We ran DFT (r2SCAN) on the (F_O–Mg_Si) defect complex in α-quartz silicon(IV) oxide (N↑ − N↓ equivalent to 1 μB at q = +2 and 0 μB at q = +1) (remark: it has rearranged away from the named sites; the spin is unsure; one charge would lose its carrier to a band; such energies were too low in their lab check) and found that its vertical emission energy if radiative (electron capture at charge +2) is 5.40 eV and its vertical photoionization energy (hole release from charge +2) is 1.21 eV.

When a surface Cu atom (bonded to 8 Cu, and to Si of the adsorbate; level with the adsorbate-free surface's top heavy atom) beside reacted SiCl4 (split into Cl3Si (on Cu) and Cl (on Cu)) on bare Cu(100) (coverage 0.99 per nm²) is calculated with r2SCAN on r2SCAN+rVV10 geometries (remark: other products may be lower), the Bader charge of Cu (ground state) is -0.17 e and the Bader charge of Cu (with the core hole, counting its charge) is 0.36 e.

We ran LAK on r2SCAN geometries on an O atom (bonded to 4 In; 3.26 Å from the defect) at interstitial H (charge -1; as H on metal; nearest metals In at 1.8 Å, In at 1.9 Å, In at 2.9 Å, In at 3.0 Å and Ga at 3.7 Å) in amorphous In-Ga-O with In:Ga = 2:1 (remark: such values missed their lab check; a learned potential made the glass; usually not the lowest form at this charge) and found that its quadrupole coupling C_Q of ¹⁷O is 3.11 MHz.

When the (C_N–C_N) defect complex in zincblende boron nitride (charge +1, spin 1/2, about C2v symmetry, nucleus: B with 3 N at 1.56 to 1.57 Å and 1 C at 1.57 Å, 1.57 Å from the atom with the most spin, mean of 4 alike) is calculated with PBEsol on HSE06 geometries, the isotropic ¹¹B hyperfine coupling a is -4.21 MHz, the axial ¹¹B hyperfine coupling b (A∥ = a + 2b) is 0.79 MHz, the quadrupole coupling eQVzz/h of ¹¹B is -1.11 MHz and the net spin on the atom (in its Voronoi cell) is 0.005 electrons.

When the removal of one surface atom as Pd(g) on Pd(111) slab, initially bare, with Br surface coverage of 1.3 atoms per square nanometre (0.79 nm² surface cell) is calculated with RPBE//r2SCAN+rVV10 (remark: not checked against measurements; an upper bound; its electronic state is in doubt; r2SCAN+rVV10's magnetism here may be an artefact), the removal energy (at the easiest site found, with any ligands taken from the surface) is 3.81 eV.

When the (Ga_Zr–Va_O) defect complex in monoclinic zirconium(IV) oxide (global-minimum configuration found for each charge state) is calculated with DFT (r2SCAN) (remark: not checked against measurements), the relaxation volume (charge +2, Fermi level at the valence band top) is -4.2 Å³ and the relaxation volume (charge +2, Fermi level at the conduction band bottom) is -4.0 Å³.

When the reaction Cu(SMe2)* + Cl* → Cu vacancy + CuCl(SMe2)(g) at a top Cu atom (originally bonded to 3 Cl) on CuCl(110) (1.60 nm² cell) is calculated with RPBE//r2SCAN+rVV10 (remark: not checked against measurements; the whole slab distorted, so it may not be the real surface), the desorption energy of the etch product is 0.23 eV.

We ran HSE06//r2SCAN+rVV10 on a single Al adatom on diamond(111), with one H on each top C atom (remark: the same calculation in r2SCAN+rVV10 missed its lab check on barriers; a lower point lies beside this saddle) and found that its hopping diffusion barrier in the easiest direction is 0.000 eV.

When gaseous WCl5(OSiMe3) (name: pentachloro(trimethylsiloxo)tungsten) is calculated with ωB97X-D3(BJ), the shortest W-Cl distance (center to ligand) is 2.282 Å, the longest W-Cl distance (center to ligand) is 2.320 Å, the W-O distance is 1.793 Å, the smallest Cl-W-Cl angle is 87 degrees, the largest Cl-W-Cl angle is 178 degrees and the smallest Cl-W-O angle is 88 degrees.

We ran DFT (r2SCAN) on an O atom (bonded to 3 In and 1 Ga; 1.80 Å from the defect) at interstitial H (charge +1; as a hydroxyl; nearest metals Ga at 2.5 Å, In at 2.6 Å, In at 2.7 Å, In at 2.8 Å and In at 2.8 Å) in amorphous In-Ga-Zn oxide (In:Ga:Zn = 3:2:1) (remark: not checked against measurements; a learned potential made the glass; without the cell's charged background, about 0.2 eV higher per unit of positive charge; with the core hole its sign may differ) and found that its initial-state O 1s binding-energy shift (relative to its element's mean in the defect-free film) is 0.19 eV and its initial-state O 1s binding-energy shift (relative to the same atom without the defect) is 0.42 eV.

When F grain-boundary diffusion in bcc W, Σ9 (221)/[1-10] symmetric tilt boundary is calculated with DFT-PBEsol (remark: the same calculation in r2SCAN missed its lab check), the energy of the substitutional F above the most stable state of F there is 0.00 eV.

We ran HSE06 ΔSCF on r2SCAN+rVV10 geometries on a surface Ga atom (bonded to 3 N, and to N of the adsorbate; level with the adsorbate-free surface's top heavy atom) beside reacted SiH3(NiPr2) (split into C6H16NSi (on Ga and N) and H (on Ga)) on clean GaN(10-10) (surface concentration Γ = 1.01 nm⁻²) (remark: its lab check passed, but had no case like this; other products may be lower) and found that its core-level Ga 2p3/2 binding-energy shift (relative to the substrate's own line) is 0.49 eV.

We ran harmonic transition-state theory on rev-vdW-DF2 on the CH3CH(CH3)OH* → CH3CH(CH2)OH* + H* step on an Ir(111) slab with 2.5 Me-amd per nm² already adsorbed (1.61 nm² cell, Me-amd: N,N'-dimethylacetamidinate) (remark: this method missed its lab check on clean surfaces' barriers; may be too fast, as any rise to the separated fragments isn't counted) and found that its log10 of the forward rate constant in s⁻¹ (200 °C) is 2.5, its log10 of the forward rate constant in s⁻¹ (300 °C) is 4.2 and its log10 of the forward rate constant in s⁻¹ (400 °C) is 5.3.

When the reaction Ti(CH3)2Cp2* → Ti(CH2)(CH3)Cp2* + H* on Si-terminated C54-TiSi2(111) precovered with 8.8 Si per nm² (surface cell area 1.82 nm²) is calculated with harmonic transition-state theory on optB88-vdW//rev-vdW-DF2 (remark: the same calculation in rev-vdW-DF2 missed its lab check on clean surfaces' barriers; the search may have missed a lower arrangement of the layer; only an estimate, as no saddle converged; may be too fast, as any rise to the separated fragments isn't counted), the log10 of the reaction probability per collision from the gas (300 °C) is -3.3.

We ran r2SCAN+rVV10 on rev-vdW-DF2 geometries on an ordered monolayer of the phosphonic acid C8H19O3P (R-PO(OH)2 → RPO3H* + ½ H2, R = octyl) on pristine Ti(0001) (packing density 4.49 molecules/nm², 1 per supercell) (remark: not checked against measurements; r2SCAN+rVV10's magnetism here may be an artefact) and found that its work function of the uncoated surface is 4.62 eV.

We ran HSE06 ΔSCF on r2SCAN+rVV10 geometries on a surface Ge atom (bonded to 3 Ge, and to N of the adsorbate; 0.6 Å below the adsorbate-free surface's top heavy atom) beside intact adsorbed benzotriazole on p(2×2) asymmetric-dimer reconstruction of clean Ge(100) (surface concentration Γ = 0.78 nm⁻²) (remark: its lab check passed, but had no case like this; a 3p hole stands in for the 3d one) and found that its core-level Ge 3d5/2 binding energy (from the vacuum level of the adsorbate-free surface, calibrated to one measured line) is 34.27 eV and its core-level Ge 3d5/2 binding-energy shift (relative to the substrate's own line) is 0.45 eV.